Simulation summary

baddeleyite (ZrO2), interstitial hydrogen next to interstitial hydrogen, charge -1, spin 1/2, about C1 symmetry, nucleus: Zr with 7 O at 2.06 to 2.28 Å, 3.32 Å from the atom with the most spin
functional: hybrid DFT (HSE06)
remark: hardly checked against measurements for such a metal; this charge is never the stable one; the orbital term is left out, and may be large; the isotropic part lacks core polarization
anisotropic component (A∥ − A_iso)/2 of the ⁹¹Zr hyperfine tensor: -1.21 MHz